rev-vdW-DF2 gives chlorine-assisted abstraction HCOOH* + Cl* → HCOO* + HCl* on Rh(211) precovered with 5.6 Cl per nm² (slab cell with a surface area of 1.07 nm²) (remark: this method missed its lab check on clean surfaces' barriers; the saddle has no imaginary mode on a rigid slab) an activation energy Ea (reference: reactants adsorbed separately) of 0.55 eV, a reverse activation energy relative to the separately adsorbed products of 0.17 eV and a change in apparent activation energy relative to the clean surface, both measured from the gas phase of 1.04 eV.